Simulation summary

Compound  Symmetry  Case  Method  Result
MgHfZr4N6  P-3m1  (10-14) surface, slab: large  RPBE  adsorption energy of H by RPBE -0.28 eV
Cu2Ge2Te3  R-3m  -  r²SCAN  shear modulus 24 GPa; Young's modulus 64 GPa
UNi5  F-43m  -  r²SCAN  bulk modulus 189 GPa
La3Si6N11  P4bm  -  HSE  calculated band gap 4.3 eV